hexagonal AlTi₂N (space group P6₃/mmc), sodium interstitial defect by DFT-r2SCAN => local magnetic moment on Na 0 μ_B, V_rel 17.3 Å^3, closest Na-Al contact 2.34 Å, closest Na-Ti contact 2.49 Å
Zr (space group P63/mmc), Na migration by the vacancy mechanism, on Zr's site, paired with a vacancy of Zr by DFT-r2SCAN => Na magnetic moment at the saddle point 0 μ_B, saddle-point relaxation volume -11.3 Å^3, shortest Na-Zr interatomic distance at the saddle point 3.05 Å